Q: What does PET-MAD-S 1.6 (machine-learned potential) give for hafnium niobium molybdenum nitride (HfNb2MoN4) (Cm)?
A: The formation energy per atom is -1.23 eV/atom.

Task: estimate the PET-OMAD-S (machine-learned potential) result for intermetallic Au3Ga3Bi2 (Pmm2).
Answer: isotropic shear modulus μ (Hill approximation) 11.46 GPa, Hill-averaged Young's modulus 32.58 GPa, Poisson's ratio νH in the Hill approximation 0.422, speed of sound (longitudinal, polycrystalline) 2.793 km/s, vt (polycrystal) 1.028 km/s and elastic-constant Debye temperature TD 121.6 K